Simulation summary

At the DFT-r2SCAN level, orthorhombic nickel monosilicide [Pnma] shows a D(E) averaged from about 0.4 eV below to about 0.4 eV above E_F of 0.265 states/eV per atom.
Measurements on UAsS (P4/nmm) find an ordered moment of 1.2 μB (ZrSiS type, for U). According to DFT-HSE06, UAsS [P4/nmm] has a D(E) averaged from about 0.4 eV below to about 0.4 eV above E_F of 0.392 states/eV per atom, a spin polarization P close to the Fermi level of 57.78 % and a maximum local spin moment of 2.285 Bohr magnetons.
At the DFT-PBEsol level, monoclinic Mg4Ag6InHg [P2/m] ((1,1) superlattice) shows a D(E) averaged from about 0.4 eV below to about 0.4 eV above E_F of 0.241 states/eV per atom.
According to r²SCAN+rVV10, delta-Pd2Al3 [P-3m1] has a D(E) averaged from about 0.4 eV below to about 0.4 eV above E_F of 0.220 states/eV per atom.
At the DFT-HSE06 level, rhombohedral MoTe2F [R-3m] (remark: doubtful: the cell's symmetry or starting geometry may have kept it from a lower structure) shows a D(E) averaged from about 0.4 eV below to about 0.4 eV above E_F of 0.412 states/eV per atom.
At the DFT-HSE06 level, tetragonal Hf2Ni8AgHg [P-4m2] ((1,1) superlattice) shows a D(E) averaged from about 0.4 eV below to about 0.4 eV above E_F of 0.450 states/eV per atom.
At the DFT-PBEsol level, tetragonal WRh2Ni [I4/mmm] shows a D(E) averaged from about 0.4 eV below to about 0.4 eV above E_F of 0.922 states/eV per atom.
At the vdW-DF2 level, orthorhombic Ni2CuPb [Pmmn] shows a D(E) averaged from about 0.4 eV below to about 0.4 eV above E_F of 0.568 states/eV per atom.
According to r²SCAN+SOC, Ag2In [Cmcm] has a D(E) averaged from about 0.4 eV below to about 0.4 eV above E_F of 0.265 states/eV per atom.
At the DFT-r2SCAN level, CuAl2-type AgIn2 shows a D(E) averaged from about 0.4 eV below to about 0.4 eV above E_F of 0.380 states/eV per atom.
According to DFT-PBEsol, YGa2 [Fd-3m] has a D(E) averaged from about 0.4 eV below to about 0.4 eV above E_F of 0.447 states/eV per atom.
At the rSCAN level, tetragonal TaMnNi2 [I4/mmm] shows a D(E) averaged from about 0.4 eV below to about 0.4 eV above E_F of 0.631 states/eV per atom, a spin polarization P close to the Fermi level of -48.00 % and a maximum local spin moment of 2.861 Bohr magnetons.
According to DFT-PBEsol, orthorhombic AgCu [Cmmm] has a D(E) averaged from about 0.4 eV below to about 0.4 eV above E_F of 0.285 states/eV per atom.
According to SCAN, Y2Pt4PbGe [P-3m1] (1 + 1 superlattice) has a D(E) averaged from about 0.4 eV below to about 0.4 eV above E_F of 0.429 states/eV per atom.
According to DFT-HSE06, Ta3Au [P4/mmm] has a D(E) averaged from about 0.4 eV below to about 0.4 eV above E_F of 0.698 states/eV per atom.
At the optB88-vdW level, orthorhombic V3Ru [Cmcm] shows a D(E) averaged from about 0.4 eV below to about 0.4 eV above E_F of 0.724 states/eV per atom.